DFT results

- AlClF2 adsorbed on Al-terminated γ-TiAl(110): detailed balance with unit sticking on RPBE//rev-vdW-DF2 (remark: the same calculation in rev-vdW-DF2 missed its lab check on binding energies) base-10 logarithm of the desorption rate constant in s⁻¹ at 200 °C 0.9, base-10 logarithm of the desorption rate constant in s⁻¹ at 300 °C 3.7, base-10 logarithm of the desorption rate constant in s⁻¹ at 400 °C 5.6
- HI adsorbed on W(110): detailed balance with unit sticking on optB88-vdW//rev-vdW-DF2 (remark: the same calculation in rev-vdW-DF2 missed its lab check on binding energies) base-10 logarithm of the desorption rate constant in s⁻¹ at 200 °C 7.1, base-10 logarithm of the desorption rate constant in s⁻¹ at 300 °C 8.4, base-10 logarithm of the desorption rate constant in s⁻¹ at 400 °C 9.4
- MoOBr2 on Si-terminated hexagonal MoSi2(10-11): detailed balance with unit sticking on optB88-vdW//rev-vdW-DF2 (remark: the same calculation in rev-vdW-DF2 missed its lab check on binding energies) base-10 logarithm of the desorption rate constant in s⁻¹ at 200 °C -27.4, base-10 logarithm of the desorption rate constant in s⁻¹ at 300 °C -19.3, base-10 logarithm of the desorption rate constant in s⁻¹ at 400 °C -13.7
- Al(C2H5)3(ads) on CoAl(110) with Al/Co termination: detailed balance with unit sticking on rev-vdW-DF2 (remark: this method missed its lab check on binding energies; some starts fell apart, so it may be short-lived) base-10 logarithm of the desorption rate constant in s⁻¹ at 200 °C 1.0, base-10 logarithm of the desorption rate constant in s⁻¹ at 300 °C 4.0, base-10 logarithm of the desorption rate constant in s⁻¹ at 400 °C 6.1
- CH4 adsorbed on Si-terminated C49-TiSi2(021) (axes a < c < b): detailed balance with unit sticking on r²SCAN+rVV10//rev-vdW-DF2 (remark: the same calculation in rev-vdW-DF2 missed its lab check on binding energies) base-10 logarithm of the desorption rate constant in s⁻¹ at 200 °C 11.6, base-10 logarithm of the desorption rate constant in s⁻¹ at 300 °C 11.6, base-10 logarithm of the desorption rate constant in s⁻¹ at 400 °C 11.6
- SiCl2I2 adspecies on the Si-terminated (011) surface of PtSi (cell axes b < a < c): detailed balance with unit sticking on r²SCAN+rVV10//rev-vdW-DF2 (remark: the same calculation in rev-vdW-DF2 missed its lab check on binding energies; a pose with a barely broken bond is lower; some starts fell apart, so it may be short-lived) base-10 logarithm of the desorption rate constant in s⁻¹ at 200 °C 11.0, base-10 logarithm of the desorption rate constant in s⁻¹ at 300 °C 12.0, base-10 logarithm of the desorption rate constant in s⁻¹ at 400 °C 12.7
- cyclic adsorbate cyclo[CH2CH2CH2CHCH] on an Ir(111) slab: detailed balance with unit sticking on r²SCAN+rVV10//rev-vdW-DF2 (remark: the same calculation in rev-vdW-DF2 missed its lab check on binding energies) base-10 logarithm of the desorption rate constant in s⁻¹ at 200 °C -1.1, base-10 logarithm of the desorption rate constant in s⁻¹ at 300 °C 2.2, base-10 logarithm of the desorption rate constant in s⁻¹ at 400 °C 4.6
- CH3NH2 surface species on ScSi(010) with Sc and Si in the topmost layer (axis lengths c < a < b): detailed balance with unit sticking on RPBE//rev-vdW-DF2 (remark: the same calculation in rev-vdW-DF2 missed its lab check on binding energies; the program warned about an electronic state) base-10 logarithm of the desorption rate constant in s⁻¹ at 200 °C 9.9, base-10 logarithm of the desorption rate constant in s⁻¹ at 300 °C 10.9, base-10 logarithm of the desorption rate constant in s⁻¹ at 400 °C 11.5
- HCHO on Rh(111): detailed balance with unit sticking on rev-vdW-DF2 (remark: this method missed its lab check on binding energies) base-10 logarithm of the desorption rate constant in s⁻¹ at 200 °C 6.0, base-10 logarithm of the desorption rate constant in s⁻¹ at 300 °C 7.9, base-10 logarithm of the desorption rate constant in s⁻¹ at 400 °C 9.3
- HF adsorbate on Al3Ta(110), Al-terminated: detailed balance with unit sticking on RPBE//rev-vdW-DF2 (remark: the same calculation in rev-vdW-DF2 missed its lab check on binding energies) base-10 logarithm of the desorption rate constant in s⁻¹ at 200 °C 12.2, base-10 logarithm of the desorption rate constant in s⁻¹ at 300 °C 12.4, base-10 logarithm of the desorption rate constant in s⁻¹ at 400 °C 12.5
- SiCl3OC(CH3)(CHC(CH3)(O)) adsorbed on Si-terminated NiSi2(111): detailed balance with unit sticking on r²SCAN+rVV10//rev-vdW-DF2 (remark: the same calculation in rev-vdW-DF2 missed its lab check on binding energies; a lower, chelated state may have been missed) base-10 logarithm of the desorption rate constant in s⁻¹ at 200 °C 0.0, base-10 logarithm of the desorption rate constant in s⁻¹ at 300 °C 3.3, base-10 logarithm of the desorption rate constant in s⁻¹ at 400 °C 5.7
- BH2OH on Mo(321): detailed balance with unit sticking on r²SCAN+rVV10//rev-vdW-DF2 (remark: the same calculation in rev-vdW-DF2 missed its lab check on binding energies) base-10 logarithm of the desorption rate constant in s⁻¹ at 200 °C -7.6, base-10 logarithm of the desorption rate constant in s⁻¹ at 300 °C -3.2, base-10 logarithm of the desorption rate constant in s⁻¹ at 400 °C -0.2
- Al(CH3)BrCl(ads) on Al3Sc(111) with Al/Sc termination: detailed balance with unit sticking on r²SCAN+rVV10//rev-vdW-DF2 (remark: the same calculation in rev-vdW-DF2 missed its lab check on binding energies; some starts fell apart, so it may be short-lived) base-10 logarithm of the desorption rate constant in s⁻¹ at 200 °C -2.6, base-10 logarithm of the desorption rate constant in s⁻¹ at 300 °C 0.8, base-10 logarithm of the desorption rate constant in s⁻¹ at 400 °C 3.2
- HCN adsorbed on Si-terminated TiSi(210) (axes b < c < a): detailed balance with unit sticking on rev-vdW-DF2 (remark: this method missed its lab check on binding energies) base-10 logarithm of the desorption rate constant in s⁻¹ at 200 °C -1.8, base-10 logarithm of the desorption rate constant in s⁻¹ at 300 °C 1.5, base-10 logarithm of the desorption rate constant in s⁻¹ at 400 °C 3.8
- 1,3-c-C6H8 adsorbate on Ni(111), chd: 1,3-cyclohexadiene: detailed balance with unit sticking on r²SCAN+rVV10//rev-vdW-DF2 (remark: the same calculation in rev-vdW-DF2 missed its lab check on binding energies) base-10 logarithm of the desorption rate constant in s⁻¹ at 200 °C -3.0, base-10 logarithm of the desorption rate constant in s⁻¹ at 300 °C 0.6, base-10 logarithm of the desorption rate constant in s⁻¹ at 400 °C 3.1
- AlH2Cp adsorbed on Al-terminated θ-CuAl2(001): detailed balance with unit sticking on r²SCAN+rVV10//rev-vdW-DF2 (remark: the same calculation in rev-vdW-DF2 missed its lab check on binding energies) base-10 logarithm of the desorption rate constant in s⁻¹ at 200 °C -3.3, base-10 logarithm of the desorption rate constant in s⁻¹ at 300 °C 0.3, base-10 logarithm of the desorption rate constant in s⁻¹ at 400 °C 2.8
- AlF3 adsorbate on Al3Ti(110), Al-terminated: detailed balance with unit sticking on RPBE//rev-vdW-DF2 (remark: the same calculation in rev-vdW-DF2 missed its lab check on binding energies) base-10 logarithm of the desorption rate constant in s⁻¹ at 200 °C 0.6, base-10 logarithm of the desorption rate constant in s⁻¹ at 300 °C 3.3, base-10 logarithm of the desorption rate constant in s⁻¹ at 400 °C 5.3
- iPr-dad adsorbed on Al/Ni-terminated NiAl(110), iPr-dad: 1,4-diisopropyl-1,4-diazabutadiene: detailed balance with unit sticking on rev-vdW-DF2 (remark: this method missed its lab check on binding energies) base-10 logarithm of the desorption rate constant in s⁻¹ at 200 °C -2.9, base-10 logarithm of the desorption rate constant in s⁻¹ at 300 °C 1.0, base-10 logarithm of the desorption rate constant in s⁻¹ at 400 °C 3.7
- adsorbed CH2CCH2 on Si-terminated tetragonal WSi2(112): detailed balance with unit sticking on rev-vdW-DF2 (remark: this method missed its lab check on binding energies) base-10 logarithm of the desorption rate constant in s⁻¹ at 200 °C -2.8, base-10 logarithm of the desorption rate constant in s⁻¹ at 300 °C 0.8, base-10 logarithm of the desorption rate constant in s⁻¹ at 400 °C 3.3
- PF3(ads) on RhAl(110) with Al/Rh termination: detailed balance with unit sticking on optB88-vdW//rev-vdW-DF2 (remark: the same calculation in rev-vdW-DF2 missed its lab check on binding energies) base-10 logarithm of the desorption rate constant in s⁻¹ at 200 °C -0.6, base-10 logarithm of the desorption rate constant in s⁻¹ at 300 °C 2.3, base-10 logarithm of the desorption rate constant in s⁻¹ at 400 °C 4.4
- Ir(EtCp)(cod) adsorbed on Al/Ir-terminated IrAl(110), cod: 1,5-cyclooctadiene: detailed balance with unit sticking on optB88-vdW//rev-vdW-DF2 (remark: the same calculation in rev-vdW-DF2 missed its lab check on binding energies) base-10 logarithm of the desorption rate constant in s⁻¹ at 200 °C 6.1, base-10 logarithm of the desorption rate constant in s⁻¹ at 300 °C 8.2, base-10 logarithm of the desorption rate constant in s⁻¹ at 400 °C 9.6
- SiH3CH3 adsorbate on NbSi2(10-12), Si-terminated: detailed balance with unit sticking on rev-vdW-DF2 (remark: this method missed its lab check on binding energies) base-10 logarithm of the desorption rate constant in s⁻¹ at 200 °C 7.8, base-10 logarithm of the desorption rate constant in s⁻¹ at 300 °C 9.3, base-10 logarithm of the desorption rate constant in s⁻¹ at 400 °C 10.4
- HI adspecies on the Si-terminated (011) surface of IrSi (cell axes b < a < c): detailed balance with unit sticking on r²SCAN+rVV10//rev-vdW-DF2 (remark: the same calculation in rev-vdW-DF2 missed its lab check on binding energies; some starts fell apart, so it may be short-lived) base-10 logarithm of the desorption rate constant in s⁻¹ at 200 °C 10.1, base-10 logarithm of the desorption rate constant in s⁻¹ at 300 °C 10.8, base-10 logarithm of the desorption rate constant in s⁻¹ at 400 °C 11.3
- SiI2 adsorbed on RhSi(011) (MnP type, b < a < c setting) with Si termination: detailed balance with unit sticking on r²SCAN+rVV10//rev-vdW-DF2 (remark: the same calculation in rev-vdW-DF2 missed its lab check on binding energies; some starts fell apart, so it may be short-lived) base-10 logarithm of the desorption rate constant in s⁻¹ at 200 °C -17.8, base-10 logarithm of the desorption rate constant in s⁻¹ at 300 °C -11.8, base-10 logarithm of the desorption rate constant in s⁻¹ at 400 °C -7.5